* one H₂O molecule on a suspended pristine bilayer of hexagonal SiO₂, at the bottom of the physisorption potential well: r2SCAN+rVV10 distance between the center of mass and the sheet midplane 3.97 angstrom, angle between the line from the molecule's O to the mean of its H and the normal that points away from the sheet 115 degrees, net Bader charge on the molecule -0.01 e, minimum distance between H of the molecule and O of the sheet 2.29 angstrom, minimum distance between H of the molecule and Si of the sheet 3.11 angstrom, longest O-H bond length in the molecule 0.965 Å
* one molecule of NH₃ on a suspended single-layer h-BN nanosheet with a V6 pore (one hexagon removed) whose 6 edge atoms are each decorated with one H, at the saddle point for passage through the sheet: r2SCAN+rVV10 (remark: the gas bonds to the opening on its way, and may stay there; the molecule can also react with the sheet) distance between the center of mass and the sheet midplane 0.05 angstrom, in-plane separation between the molecular center of mass (COM) and the center of the defect 0.12 angstrom, acute angle between the line from the molecule's N to the mean of its H and the sheet's normal 55 degrees, net Bader charge on the molecule 0.02 e, minimum distance between N of the molecule and H of the sheet 1.80 angstrom, shortest distance from the molecule's H to the sheet's H 1.54 Å
* one O2 molecule on free-standing monolayer 1H-WSe2 with two Se vacancies, one in each face and as close as they can be, at the bottom of the physisorption potential well: r2SCAN+rVV10 (remark: the molecule can also react with the sheet) distance between the center of mass and the sheet midplane 3.94 angstrom, in-plane separation between the molecular center of mass (COM) and the center of the defect 0.32 angstrom, acute angle between the molecule's axis and the sheet's normal 69 degrees, net Bader charge on the molecule -0.05 e, minimum distance between O of the molecule and Se of the sheet 3.46 angstrom, minimum distance between O of the molecule and W of the sheet 3.96 angstrom
* single H₂ molecule on freestanding graphene with a pore formed by removing one six-carbon ring and substituting N for the 6 edge atoms, at the bottom of the physisorption potential well: r2SCAN+rVV10 (remark: the molecule can also react with the sheet) distance between the center of mass and the sheet midplane 1.96 angstrom, in-plane separation between the molecular center of mass (COM) and the center of the defect 0.08 angstrom, acute angle between the molecule's axis and the sheet's normal 5 degrees, net Bader charge on the molecule 0.00 e, minimum distance between H of the molecule and N of the sheet 3.20 angstrom, H-H bond length in the molecule 0.746 Å
* one H2O molecule on free-standing monolayer 1H-MoS2 with two S vacancies, one in each face and as close as they can be, dissociated and chemisorbed: r2SCAN+rVV10 (remark: one such state, which may not be the lowest) distance between the center of mass and the sheet midplane 1.17 angstrom, in-plane separation between the molecular center of mass (COM) and the center of the defect 0.00 angstrom, Bader charge of the molecule's atoms together -0.96 e, minimum distance between O of the molecule and Mo of the sheet 2.16 angstrom, minimum distance between H of the molecule and Mo of the sheet 2.02 angstrom, longest O-H distance between the molecule's formerly bonded atoms 2.196 Å
* one HF molecule on free-standing monolayer 1H-WS2 with two S vacancies, one in each face and as close as they can be, in its physisorption well: r2SCAN+rVV10 (remark: the molecule can also react with the sheet) distance between the center of mass and the sheet midplane 3.32 angstrom, in-plane separation between the molecular center of mass (COM) and the center of the defect 0.01 angstrom, angle between the line from the molecule's F to its H and the normal that points away from the sheet 180 degrees, net Bader charge on the molecule -0.09 e, minimum distance between H of the molecule and W of the sheet 2.92 angstrom, F-H bond length in the molecule 0.946 Å